DFT results

compound & symmetry & theory & ΔH_f [eV/atom] & observed \\
\hline
Sm2(SeO3)3 & P-1 & r2SCAN+D4 & -2.07 & Sm2(SeO3)3 (phase not stated): formation enthalpy = -2827 kJ/mol (298.15 K, calorimetry) \\
C5CrTi4 & R-3m & revTPSS & -0.76 & - \\